DFT results

Task: estimate the optB88-vdW//rev-vdW-DF2 result for the ALD surface step Si$_2$H$_6$* + F* → SiH$_3$SiH$_2$* + HF* on Mo(110) with 10.7 nm⁻² of preadsorbed F (surface cell area 1.12 nm²) (remark: not checked against measurements; the layer rearranges into a higher form than its reference, and a lower one may exist; an adsorbed state may be short-lived; it may split as it lands; the layer has a lower arrangement that the search missed).
Answer: Δ$_r$E for separately adsorbed species -0.56 eV

Q: What does RPBE//r²SCAN+rVV10 give for the reaction Ru(EtCp)2 → Ru(EtCp)* + EtCp* (Ru(EtCp)2 = bis(ethylcyclopentadienyl)ruthenium) on clean Ru(0001) (1.01 nm² supercell) (remark: not checked against measurements)?
A: The reaction energy from the separated reactants to the adsorbed products is -0.51 eV.

Q: What does r²SCAN+rVV10//rev-vdW-DF2 give for H loss from cyclo[CCHCH(O)CHCH]* to the surface, giving cyclo[CCCH(O)CHCH]* + H*, on Ir(211) (remark: not checked against measurements)?
A: The Δ$_r$E for separately adsorbed species is -0.47 eV.

Q: What does HSE06-D3(BJ)//r²SCAN+rVV10 give for the reaction Mo(CO)6 → Mo(CO)5* + CO on methyl-functionalized amorphous SiO$_2$ (model of SiOCH) with 2.8 Si-CH$_3$/nm² and 1.4 OH/nm² (1.45 nm² supercell) (remark: not checked against measurements; one patch of a glass that a learned potential made; the slab may have a lower form)?
A: The reaction energy from the separated reactants to the adsorbed products is 0.35 eV, the reaction energy including product desorption, relative to the separated reactants is 0.51 eV and the gaseous product desorption energy is 0.16 eV.

Q: What does ωB97M-V//r²SCAN+rVV10 give for the reaction [C2H3O2]* + Mo(NtBu)2(NMe2)2 → NMe2* + [C2H3O2]Mo(NtBu)2(NMe2) (Mo(NtBu)2(NMe2)2 = bis(tert-butylimido)bis(dimethylamido)molybdenum) at a full inhibitor layer of acetic acid (bound by AcOH + NH2* → C2H3O2* + NH3; 4.3 per nm²) on a-Si$_3$N$_4$ with 4.3 NH$_2$/nm² and 4.3 NH/nm² (1.16 nm² supercell) (remark: not checked against measurements; its edge-sharing tetrahedra may be unusually reactive; one patch of a glass that a learned potential made; other bonds change too; the slab has a lower form)?
A: The reaction energy from the separated reactants to the adsorbed products is 0.39 eV and the reaction energy including product desorption, relative to the separated reactants is 1.31 eV.

Task: estimate the RPBE//rev-vdW-DF2 result for the reaction TaH3(cyclo[CCHCHCHCH])(Cp)* → TaH3(Cp)* + cyclo[CCHCHCHCH]* on Si-terminated TaSi2(10-12) (remark: this method puts whole depositions too far uphill; the surface itself rearranges).
Answer: Δ$_r$E for separately adsorbed species -0.78 eV

Q: What does r²SCAN+rVV10//rev-vdW-DF2 give for the formation of Hhfac* and CH$_3$O* from hfac* and CH$_3$OH* on Rh(211) (Hhfac: hexafluoroacetylacetone (enol), hfac: hexafluoroacetylacetonate) (remark: not checked against measurements; the slab's lower magnetic state isn't used)?
A: The Δ$_r$E for separately adsorbed species is -0.34 eV.